Simulation summary

Calculations on the (121) surface of Y5In2O2 in Imma with r2SCAN meta-GGA yield a surface formation energy of 0.99 J/m2.
Calculations on the (101) surface plane of Al2TeS2 in I41md, No. 109 with r2SCAN+rVV10 (remark: may be polar) yield a surface formation energy of 0.87 J/m2.
With r2SCAN meta-GGA, we obtain for the (110) surface plane of Zn16Si16Sb31O in C2, No. 5 a surface formation energy of 0.57 J/m2.
With r2SCAN+rVV10, we obtain for the (001) surface plane of Sr2Ga2O5 in Pbca, No. 61 a surface formation energy of 1.39 J/m2.
Calculations on the (-111) surface plane of Ba7MgW8N24 in P1, No. 1 with r2SCAN meta-GGA (remark: may be polar) yield a surface formation energy of 0.65 J/m2.
Calculations on the (011) surface of Zr2TiSnO8 in P2 with r2SCAN meta-GGA yield a surface formation energy of 1.46 J/m2.
With r2SCAN meta-GGA, we obtain for the (010) surface plane of Nb5Ir7 in Pmm2, No. 25 a surface formation energy of 2.26 J/m2.
Calculations on the (111) surface plane of FeRh5Al4 in P4/mmm, No. 123 with r2SCAN meta-GGA yield a surface formation energy of 2.22 J/m2.
Calculations on the (11-20) surface plane of Sr2PdSn6 in P-3m1, No. 164 with r2SCAN meta-GGA yield a surface formation energy of 0.50 J/m2.
With r2SCAN meta-GGA, we obtain for the (001) surface plane of Tl5Pb in Cmmm, No. 65 a surface formation energy of 0.37 J/m2.
With r2SCAN meta-GGA, we obtain for the (101) surface of CuHg2AlSe4 in I-4 (remark: may be polar) a surface formation energy of 0.38 J/m2.
Calculations on the (10-11) surface plane of BaLa2Te3 in P-3m1, No. 164 with r2SCAN+rVV10 yield a surface formation energy of 0.71 J/m2.
Calculations on the (010) surface plane of Ho2PSe in Pmmn, No. 59 with r2SCAN meta-GGA yield a surface formation energy of 0.74 J/m2.
With r2SCAN meta-GGA, we obtain for the (101) surface of Th2Hg in I4/mcm a surface formation energy of 1.15 J/m2.
With r2SCAN meta-GGA, we obtain for the (021) surface plane of SmNi3Zn9 in C2/m, No. 12 (spin-unpolarized) a surface formation energy of 1.30 J/m2.
Calculations on the (001) surface plane of Cu2Ag in I4/mmm, No. 139 with RPBE yield a surface formation energy of 0.62 J/m2.